Computed values

| formula | method | remark | thermodynamic threshold (T = 0 K) [eV] |
|---|---|---|---|
| Pt(CO)3⁺ + PH3 + 2e⁻ channel in electron ionization of gas-phase Pt(CO)3(PH3) | ωB97M-V//ωB97X-D3(BJ) | not checked against measurements | 9.04 |
| dissociative electron attachment to gas-phase SeOF yielding SeO⁻ + F | PBE0-D3(BJ)//ωB97X-D3(BJ) | not checked against measurements | 1.96 |